{"formula": "tetragonal Ti2ZrScAs2", "sg": "I4mm", "case": "on the lattice of ScZrTi2Sb2", "xc": "LAK", "density of states within about 0.2 eV of the Fermi energy [states/eV per atom]": 0.771}
{"formula": "tetragonal Zn3AuPt2", "sg": "P4/mmm", "case": "at 3 GPa", "xc": "LDA", "density of states within about 0.2 eV of the Fermi energy [states/eV per atom]": 0.257}
{"formula": "tetragonal HgCu2LaSi", "sg": "I4mm", "case": "on the lattice of LaZn2HgSi", "xc": "HISS", "density of states within about 0.2 eV of the Fermi energy [states/eV per atom]": 0.372}
{"formula": "cubic IrMo3", "sg": "Pm-3n", "case": "-1% uniaxial strain along [111]", "xc": "r²SCAN", "density of states within about 0.2 eV of the Fermi energy [states/eV per atom]": 1.035, "total energy per atom referenced to zero strain [meV/atom]": 1.295, "uniaxial stress (tension positive) [GPa]": -2.682}
{"formula": "trigonal AgBa2", "sg": "P-3m1", "xc": "TPSS", "density of states within about 0.2 eV of the Fermi energy [states/eV per atom]": 1.020, "mean Fermi speed [10⁵ m/s]": 3.648}
{"formula": "rock-salt tantalum monocarbide", "sg": "Fm-3m", "case": "+2.25% shear strain between [001] and [110]", "xc": "HSE06", "density of states within about 0.2 eV of the Fermi energy [states/eV per atom]": 0.257, "mean Fermi speed [10⁵ m/s]": 11.61, "total energy per atom referenced to zero strain [meV/atom]": 3.610, "σ_shear [GPa]": 4.764}
{"formula": "hexagonal InCu3Sb", "sg": "P-6m2", "xc": "HSE06", "density of states within about 0.2 eV of the Fermi energy [states/eV per atom]": 0.297}
{"formula": "tetragonal Cu2Ag", "sg": "I4/mmm", "xc": "HSE06", "density of states within about 0.2 eV of the Fermi energy [states/eV per atom]": 0.228}